DFT results

Zn2BaO3 in Cmc21 was studied in vdW-DF3-opt2, where its energy of formation equals -2.0 eV/atom. The (10-10) surface of HfTaNi6 in P-6m2 (no spin) was studied in r2SCAN meta-GGA, where its surface energy equals 2.4 J/m2. Within r²SCAN+rVV10, C14 Co3Mo2Si (remark: the magnetic order is undecided) is found to have a largest atomic moment of 0.16 μB, a magnetisation of 0.08 T, a size of the spin polarisation at Fermi level of 18 % and a lead of parallel spins over the best other order of 1 meV per magnetic atom. Within G0W0 from r²SCAN (with r²SCAN's spin-orbit coupling added), InZnAsTe in R3m is found to have a theoretical least direct gap by G0W0 with spin-orbit coupling of 0.86 eV and a theoretical excess of the least direct gap over the band gap by G0W0 with spin-orbit coupling of 0.00 eV. Within derived from Eliashberg theory (on r²SCAN's linear response, with PBEsol's spin-orbit correction), LaAuAl3 in I4mm is found to have a thermodynamic critical field at 0 K of 0 mT. Within r²SCAN+rVV10, Na2GeS3 in P-1 is found to have a bulk modulus of 25 GPa. Within derived from AMSET without the carriers' screening of phonons (r²SCAN's bands fitted to HSE06's, with spin-orbit coupling), and from the phonons' Boltzmann equation (r²SCAN), ordered CuGa0.5Al0.5S2 in I-4 is found to have a peak figure of merit with electrons at 600 K for the lattice scaled from 300 K of 0.086. Rh2Tb5Te2 in Cmce (spin-paired calculation) was studied in r2SCAN meta-GGA, where its density equals 8.84 g/cm³ and its states at Fermi level equals 0.847 per eV per atom. theta-dinickel silicide in P63/mmc was studied in r2SCAN meta-GGA, where its energy of formation equals -0.5 eV/atom. Experimentally, Ni2Si (anti-PbCl2 type, low-temperature form, Pnma) has a formation enthalpy of -132 kJ/mol (298 K). FeMn2Si in F-43m (j: 0.2, double counting: fixed, bands: r2scan, kelvin: 600, wavelength: 5000) was studied in r²SCAN+DMFT at 600 K with J = 0.2 eV and a fixed double counting, paramagnetic, from the conductivity under 0.5 eV, where its plasma energy of the conductivity under 0.5 eV by DMFT equals 3.26 eV. Within r2SCAN meta-GGA, ordered Mg0.5Cd0.5Te(210) surface in P-4m2 is found to have a surface energy of 0.4 J/m2. Within r2SCAN meta-GGA, RuMn4V5 in P4/mmm (spin-paired calculation) is found to have a volume of 12 Å³/atom.